Relaxed structures from a DFT study of the aqueous cleavage of the Ge-O bond of Ge(OH)3-OGe(OH)3 (a cluster model of GeO2) by H3PO4; 1 further explicit water

They can include metastable forms and fragments. Learned potentials proposed many of the starting structures.

The reactants' complex (2 Ge, 11 H, 12 O and 1 P atoms, singlet), relaxed in B3LYP-D4 in a continuum of water:
26
pbc="F F F"
O -1.126 -1.13 3.545
Ge -0.372 -0.732 2.001
O 1.213 -1.493 2.074
O -1.242 -1.402 0.589
O -0.299 1.038 1.828
Ge 0.488 2.032 0.581
O 0.393 3.731 1.048
O 2.213 1.718 0.42
O -0.285 1.677 -0.992
O 0.329 -2.27 -1.311
P 1.529 -1.307 -1.611
O 2.445 -2.105 -2.611
O 2.305 -0.921 -0.399
O 1.001 -0.083 -2.434
O -2.713 0.507 -0.663
H -2.022 -0.764 3.638
H 1.696 -1.354 1.222
H -1.85 -0.74 0.166
H -0.517 4.034 1.204
H 2.362 0.789 0.116
H -1.208 1.322 -0.893
H -0.307 -1.959 -0.583
H 2.023 -2.425 -3.429
H 0.491 0.613 -1.898
H -3.176 0.238 -1.473
H -3.371 0.986 -0.134

The products' complex (2 Ge, 11 H, 12 O and 1 P atoms, singlet), relaxed in B3LYP-D4 in a continuum of water:
26
pbc="F F F"
O 1.304 1.311 2.505
Ge 1.485 2.122 0.96
O -0.041 2.791 0.312
O 2.691 3.368 1.289
O 2.008 1.004 -0.345
Ge -0.065 -1.747 0.777
O 1.587 -1.762 0.174
O 0.007 -1.143 2.444
O -0.849 -3.302 0.639
O -1.683 1.533 -1.348
P -1.18 0.059 -1.556
O -2.096 -0.714 -2.422
O 0.267 0.115 -2.175
O -1.034 -0.499 -0.097
O -2.313 -3.361 -1.597
H 0.798 0.462 2.476
H -0.533 3.311 0.971
H 2.782 4.011 0.566
H 1.908 -0.843 0.034
H -0.856 -1.14 2.894
H -1.412 -3.357 -0.192
H -1.099 2.062 -0.725
H 2.907 1.193 -0.668
H 0.96 0.504 -1.569
H -2.297 -2.434 -1.935
H -3.247 -3.546 -1.412

An intermediate (2 Ge, 11 H, 12 O and 1 P atoms, singlet), relaxed in B3LYP-D4 in a continuum of water:
26
pbc="F F F"
O 1.779 2.313 0.113
Ge 2.274 0.751 0.792
O 4.028 0.817 1.052
O 1.581 0.668 2.442
O 1.952 -0.63 -0.265
Ge 0.337 -1.15 -0.879
O -0.506 -0.283 -2.24
O -0.603 -2.265 0.197
O 0.988 -2.417 -2.032
O -2.052 -0.793 1.74
P -1.559 0.598 1.176
O -0.992 1.41 2.402
O -2.689 1.371 0.557
O -0.392 0.336 0.218
O -2.55 1.18 -1.946
H 0.844 2.277 -0.154
H 4.531 0.687 0.231
H 1.764 -0.17 2.899
H -0.39 -0.74 -3.088
H -0.628 -3.174 -0.142
H 1.663 -2.969 -1.608
H -1.607 -1.549 1.244
H -0.041 1.16 2.591
H -2.67 1.284 -0.904
H -3.337 0.725 -2.297
H -1.724 0.56 -2.1

An intermediate (2 Ge, 11 H, 12 O and 1 P atoms, singlet), relaxed in B3LYP-D4 in a continuum of water:
26
pbc="F F F"
O 1.583 -2.284 -1.978
Ge 1.524 -1.594 -0.351
O 0.341 -2.451 0.71
O 3.162 -1.819 0.283
O 0.991 0.071 -0.287
Ge -0.229 1.031 -1.398
O -1.405 2.066 -2.366
O -0.364 -0.431 -2.465
O 0.977 2.359 -1.524
O -0.95 0.634 2.501
P -1.825 0.269 1.293
O -3.322 0.564 1.654
O -1.882 -1.254 1.039
O -1.442 1.073 0.054
O 1.384 1.277 2.029
H 0.896 -1.802 -2.493
H 0.35 -3.42 0.641
H 3.226 -1.614 1.23
H -2.292 1.676 -2.372
H -0.94 -0.253 -3.225
H 1.799 2.087 -1.086
H 1.492 2.235 1.921
H -3.542 1.496 1.835
H -0.998 -1.764 0.917
H 1.402 0.889 1.108
H 0.066 0.959 2.332

An intermediate (2 Ge, 11 H, 12 O and 1 P atoms, singlet), relaxed in B3LYP-D4 in a continuum of water:
26
pbc="F F F"
O -3.025 0.468 2.34
Ge -1.685 0.592 1.196
O -2.291 0.812 -0.427
O -0.547 1.894 1.602
O -0.888 -1.02 1.411
Ge 0.52 -1.977 0.099
O 1.747 -2.568 -1.134
O -0.855 -2.926 -0.503
O 1.345 -2.357 1.624
O 1.958 1.596 -1.559
P 0.9 0.473 -1.803
O 1.617 -0.552 -2.749
O -0.395 0.985 -2.331
O 0.69 -0.242 -0.417
O 1.016 3.447 -0.051
H -3.494 1.31 2.462
H -1.595 0.9 -1.135
H -0.142 1.788 2.48
H 1.565 -3.467 -1.45
H -1.67 -2.727 -0.015
H 2.16 -2.855 1.441
H 1.604 2.38 -0.997
H 1.786 -1.438 -2.285
H -1.176 -1.522 2.194
H 0.41 2.936 0.538
H 0.446 4.07 -0.529

An intermediate (2 Ge, 11 H, 12 O and 1 P atoms, singlet), relaxed in B3LYP-D4 in a continuum of water:
26
pbc="F F F"
O 1.726 -1.545 0.42
Ge 1.623 -0.725 -1.163
O 3.281 -0.345 -1.656
O 0.869 -1.69 -2.428
O 0.762 0.776 -0.817
Ge -0.637 1.208 0.188
O -1.179 0.126 1.519
O -1.358 2.803 -0.092
O 0.717 2.079 1.476
O -1.951 0.446 -0.948
P -2.499 -0.976 -1.19
O -2.503 -1.714 0.209
O -4.021 -0.828 -1.617
O -1.816 -1.759 -2.252
O 2.37 0.299 2.347
H 2.164 -2.411 0.385
H 3.348 -0.126 -2.6
H -0.124 -1.72 -2.356
H -0.571 0.084 2.274
H -0.846 3.516 0.322
H 0.318 2.506 2.254
H 1.413 1.418 1.832
H -2.032 -1.174 0.908
H -4.584 -0.35 -0.984
H 2.228 -0.444 1.712
H 3.304 0.543 2.255
